At the LDA level, Se(S) (q = 0) in RbAg₂PS₂Se₂ (C2) (32-atom cell, chemical potentials of the pure elements) (remark: doubtful: it includes the strain energy of another functional's geometry) shows an energy of formation of 0.5 eV. According to SevenNet-l3i5 (machine-learned potential), Geᵢ (q = 0) in HfTiGe₂O₈ (Cm) (36-atom cell, chemical potentials of the pure elements) has an energy of formation of 3.6 eV. At the HSE06 level, a neutral Ta vacancy (site 2 of 2) in HfTa2NbN4 (P3m1) (32-atom cell, from the pure elements) (remark: doubtful: it includes the strain energy of another functional's geometry) shows an energy of formation of 2.5 eV. According to rVV10, V(Bi) (q = 0) in CaCu₂Bi₂O₄Se₂ (I4/mmm) (33-atom cell, chemical potentials of the pure elements) has an energy of formation of 7.1 eV. According to BEEF-vdW, Mg(Rh) (q = 0) in MgRhIn₂ (Cmcm) (24-atom cell, chemical potentials of the pure elements) (remark: doubtful: it includes the strain energy of another functional's geometry) has an energy of formation of 2.0 eV. At the rVV10 level, Agᵢ (q = 0) in AgNCO (Cmcm) (32-atom cell, chemical potentials of the pure elements) shows an energy of formation of 1.9 eV. At the HSE06 level, a neutral S vacancy (site 4 of 4) in a sheet of W2MoS4Te2 (27-atom cell, from the pure elements) (remark: doubtful: it includes the strain energy of another functional's geometry) shows an energy of formation of 3.6 eV. According to PBEsol, a neutral Ga interstitial in Ga6SbAs5 (P31m) (36-atom cell, from the pure elements) (remark: doubtful) has an energy of formation of 1.6 eV. At the r²SCAN level, a neutral Ag-on-Al antisite (next to 6 Al and 6 Cu) in Ag2Cu3Al2 (R3m) (28-atom cell, from the pure elements) shows an energy of formation of 0.4 eV. According to MACE-MPA-0+D3(BJ) (machine-learned potential), V(Cu) (q = 0) in kaliochalcite (KH₃Cu₂S₂O₁₀) (36-atom cell, chemical potentials of the pure elements) has an energy of formation of 2.2 eV. At the HSE06 level, a neutral vanadium-on-silver antisite in KAg₂FeV₂O₈ (P3̄) (42-atom cell, chemical potentials of the pure elements) (remark: not the ground state; doubtful: it includes the strain energy of another functional's geometry) shows an energy of formation of -3.1 eV. At the BLYP level, V(Li) (q = 0) in LiF₂H (P6₃/mmc) (32-atom cell, chemical potentials of the pure elements) (remark: doubtful: it includes the strain energy of another functional's geometry) shows an energy of formation of 7.5 eV. At the SG4 level, Rh(Au) (q = 0) in RhAuCu₂ (P4/mmm) (32-atom cell, chemical potentials of the pure elements) (remark: doubtful: it includes the strain energy of another functional's geometry) shows an energy of formation of 0.7 eV. At the vdW-DF-C09 level, a neutral Ga interstitial in Ga4NP2As (P3m1) (32-atom cell, from the pure elements) (remark: doubtful: it includes the strain energy of another functional's geometry) shows an energy of formation of 1.4 eV. According to HSE06, V(Ga) (q = 0) (site 6 of 6) in Ga₆AlAsSb₆ (R3m) (42-atom cell, chemical potentials of the pure elements) (remark: doubtful: it includes the strain energy of another functional's geometry) has an energy of formation of 3.1 eV. According to HSE06, V(P) (q = 0) (site 2 of 4) in ordered AlP₀.₅As₀.₅ (P3m1) (64-atom cell, chemical potentials of the pure elements) (remark: doubtful: it includes the strain energy of another functional's geometry) has an energy of formation of 4.5 eV. According to PET-OMat-S (machine-learned potential), Al(Ti) (q = 0) (site 2 of 3) in Ti₅TaAl₂C₄ (P3̄m1) (48-atom cell, chemical potentials of the pure elements) has an energy of formation of 1.8 eV. At the r2SCAN+SOC level, V(Au) (q = 0) in Mg₂Au₂Ag (P4/mbm) (30-atom cell, chemical potentials of the pure elements) (remark: doubtful: it includes the strain energy of another functional's geometry) shows an energy of formation of 1.0 eV. At the PBEsol level, Sn(Cu) (q = 0) in a sheet of Cu₂SnBr₆ (36-atom cell, chemical potentials of the pure elements) shows an energy of formation of -0.7 eV. According to PBEsol, Heᵢ (q = 0) in double perovskite Ca₂FeSbO₆ (40-atom cell, chemical potentials of the pure elements) (remark: not the ground state) has an energy of formation of 1.6 eV. At the optB86b-vdW level, a neutral Sr vacancy (site 2 of 2) in Sr3Cu4As4 (P-3m1) (33-atom cell, from the pure elements) (remark: doubtful: it includes the strain energy of another functional's geometry) shows an energy of formation of 3.9 eV. According to r2SCAN+rVV10, V(La) (q = 0) (11-fold site) in La₂CoGe₂ (C2/m) (30-atom cell, chemical potentials of the pure elements) (remark: doubtful: it includes the strain energy of another functional's geometry) has an energy of formation of 4.6 eV. According to N12, Hᵢ (q = 0) in antiperovskite Co₃PdN (35-atom cell, chemical potentials of the pure elements) (remark: doubtful: it includes the strain energy of another functional's geometry) has an energy of formation of -0.1 eV. At the PBEsol level, Ge(Si) (q = 0) (site 1 of 3) in ordered Sn₀.₅Ge₀.₂₅Si₀.₂₅ (Cm) (24-atom cell, chemical potentials of the pure elements) shows an energy of formation of -0.2 eV.